Simulation summary

With TASK, we obtain for FePtNi2 [F222] a net magnetization of 1.27 μB/atom. With r2SCAN, we obtain for Ag4Au2In [#8] a V/N of 17.9 Å^3/atom. Calculations on Ta2WAl [P4/mmm] with PET-OMAD-S (machine-learned potential) yield a wavenumber of the lowest-lying optical phonon at the Brillouin zone centre (negative if imaginary) of 121.1 cm-1. With HSE06, we obtain for HfIr2Cu [P4/mmm] a bulk modulus of 241 GPa. With LDA, we obtain for Ti4AlN2S [#187] (keeping the Ti4AlC2S lattice) a near-Fermi-level density of states (DOS, window half-width ≈ 0.2 eV) of 0.509 states/eV per atom. Calculations on LuAgSSe [#166] with r2SCAN-L yield a calculated lowest direct bandgap of 1.768 eV. With PBEsol, we obtain for Al3NbO7 [#63] a bulk modulus of 97 GPa. Calculations on CdMg3SeTe3 [#156] with r2SCAN yield an average electron effective mass of 0.18 mₑ.